r²SCAN+rVV10 with HSE06 band edges predicts that LuPd(110) (Pm-3m) on an AlInAs2(112) (P-4m2) [zincblende (110)] substrate (remark: this method failed a lab check: a barrier's change between two metals on one substrate) has a Schottky barrier height for electrons of 0.43 eV and a Schottky barrier height for holes of 0.96 eV.
r²SCAN with HSE06 band edges gives crystalline Pt3Ta/amorphous ZrO2, interfacial oxygen 2 nm⁻² (remark: a learned potential made the glass; doubtful) a Schottky barrier height for holes of 2.955 eV.
HSE06 hybrid DFT predicts that chlorine in an interstitial site at the 4H-SiC(0001)/Ti3SiC2(0001) interface (3.05×10¹⁴ per cm²) (remark: a lone dopant may differ; an idealized interface; the same calculation in r2SCAN failed its lab check on Si and Ge) has a relative energy of the interstitial in the interior of 4H-SiC (main interface site = 0) of 5.56 eV, a ΔE (interface interstitial minus main interface site) of 0.00 eV and a ΔE (main interface site → interstitial site in bulk Ti3SiC2) of -0.90 eV.
r²SCAN+rVV10 gives In(101) (I4/mmm) grown on CrB(010) (Cmcm) a work of separation of 3.13 J m-2, a smallest cross-interface atomic separation of 2.55 Å and a work function difference (In minus CrB) of -0.25 eV.
r²SCAN+rVV10 gives Ba3Nb2O8(0001) (R-3m) grown on InGaN2(100) (Pmc21) [wurtzite (11-20)] a work of separation of 0.77 J m-2, a smallest cross-interface atomic separation of 2.21 Å and an interface dipole potential of -2.44 eV.
r2SCAN meta-GGA predicts that a film of Ir on CdZnTe2(110) has an interfacial energy per unit area (γ_int) of 1.43 J m-2.
dielectric-dependent PBE0 gives the amorphous Tm0.8Y0.2O1.5/GaN interface (remark: a learned potential made the glass; 4f levels left out) a calculated Eg of the dielectric of 5.698 eV.
HSE06+SOC gives Al0.375Ga0.625P0.8125Sb0.1875/In0.1875Al0.1875Ga0.625As on GaAs(001) a barrier height for electrons going from Al0.375Ga0.625P0.8125Sb0.1875 to In0.1875Al0.1875Ga0.625As of -0.081 eV, a barrier height for holes going from Al0.375Ga0.625P0.8125Sb0.1875 to In0.1875Al0.1875Ga0.625As of -0.191 eV, a calculated band gap of Al0.375Ga0.625P0.8125Sb0.1875 of 1.608 eV and a calculated band gap of In0.1875Al0.1875Ga0.625As of 1.336 eV.
r²SCAN+rVV10 predicts that P-3m1 SnSe2(0001) on C2/c LuNbO4(010) has a work of separation of 0.32 J m-2, a smallest cross-interface atomic separation of 3.13 Å and an interface dipole potential of -0.26 eV.
r²SCAN+rVV10 predicts that Co2AlSi2(01-11) (P-3m1) grown on SrPd2(110) (Fd-3m) has a work of separation of 2.68 J m-2, a smallest cross-interface atomic separation of 2.27 Å and a work function difference (Co2AlSi2 minus SrPd2) of 0.83 eV.
r²SCAN+rVV10 gives BiCuS2(001) (Pnma) grown on SnSe(010) (Cmcm) a work of separation of 0.40 J m-2, a smallest cross-interface atomic separation of 2.58 Å and an interface dipole potential of 0.50 eV.
r²SCAN+rVV10 predicts that TiAl(101) on top of Sr-terminated SrHfO3(010) (remark: this method failed a lab check: a work of adhesion's change between two substrates) has a work of separation of 1.16 J m-2, a metal–substrate work of adhesion Wa (not exceeding 2σ_metal) of 1.16 J m-2 and an equilibrium contact angle of 116 degrees.
r²SCAN+rVV10 with HSE06 band edges gives P-421c Pd4Se(100) on Immm CsO(011) (remark: this method failed a lab check: a barrier's change between two metals on one substrate) a Schottky barrier height for electrons of 2.45 eV and a Schottky barrier height for holes of 0.78 eV.
r²SCAN+rVV10 predicts that PtSe2(0001) (P-3m1) grown on BN(110) (F-43m) has a smallest cross-interface atomic separation of 3.34 Å and an interface dipole potential of 0.15 eV.
r²SCAN with hybrid band edges predicts that amorphous Zr0.8Mg0.2O1.8 on GaN (remark: a learned potential made the glass) has a valence band offset (VBO, barrier for holes) of 1.102 eV.
r²SCAN+rVV10 gives AlAs(110) (F-43m) grown on Ga2AsP(100) (P-4m2) [zincblende (110)], lattice match 3 a work of separation of 1.10 J m-2, a min. cross-interface atomic distance of 2.35 Å and an interface dipole energy of -0.12 eV.